Formula, Space group, Theory, Remark, Result, measured
SrCu2O2, I41/amd, DFT (r2SCAN), -, D_calc 5.61 g/cc; E_compound − E_competing phases 29 meV per atom; cohesive energy 4.58 eV per atom, "density = 5.54 g/cm³ (single crystal, X-ray density, X-ray diffraction)"
Nd3SbO3, C2/m, hybrid DFT (HSE06), 4f levels left out, computed minimum vertical gap between the valence and conduction bands 1.46 eV; computed band gap including spin-orbit coupling 1.12 eV, -
Al11O15N, P1, hybrid DFT (HSE06), -, computed E_gap 6.0 eV, -
Sc5CO5, C2/m, isotropic Eliashberg theory in r2SCAN, -, "isotropic Eliashberg T_c (r2SCAN, SOC-corrected where applicable) 0.0 K", -